Simulation summary

Q: What does DFT-r2SCAN give for the Bi_Te defect (site 6 of 7) in trigonal Mo3VSeTe7 (P3m1) (1/21 substitution)?
A: The computed gap between filled and empty levels is 0.000 eV.

Q: What does SCAN+rVV10 give for the As_O defect (next to 1 V) in orthorhombic FeVO4 (iron vanadate) (Imma) (1/16 substitution) (remark: doubtful: the moment doesn't fit the electron count, so bands are partly filled on this k-mesh)?
A: The computed gap between filled and empty levels is 0.000 eV.

Task: estimate the DFT-HSE06 result for Ga substituting for Cd in CdSnZn2Te4 (I-4) (1 in 4).
Answer: computed gap between filled and empty levels 0.000 eV

Q: What does DFT-r2SCAN give for Ge substituting for In in CuAu-ordered CuInS2 (P-4m2) (1 in 8)?
A: The computed gap between filled and empty levels is 0.000 eV.

Task: estimate the DFT-HSE06 result for Ga substituting for Sn in MgSnSb2 (I-42d) (1 in 10).
Answer: computed gap between filled and empty levels 0.000 eV

Task: estimate the DSH result for the neutral Mg_Cd defect in orthorhombic magnesium cadmium tin oxide (MgCd2SnO4) (Amm2) (32-atom supercell).
Answer: computed gap between filled and empty levels 1.661 eV

Q: What does HLE16 give for the neutral V_Sb defect in rhombohedral cesium rubidium copper antimonide (Cs3Rb2CuSb2) (R-3m) (32-atom supercell)?
A: The computed gap between filled and empty levels is 0.242 eV.

Q: What does DD-RSH-CAM give for the Bi_Se defect (site 3 of 4) in rhombohedral cadmium mercury selenide (Cd5HgSe6) (R3) (1/12 substitution) (remark: doubtful: a hybrid seldom loses a moment, so this one has probably kept a false state from its start)?
A: The computed gap between filled and empty levels is 0.000 eV, the net spin moment of the cell is 0.000 μB and the largest spin moment on one atom is 0.000 μB.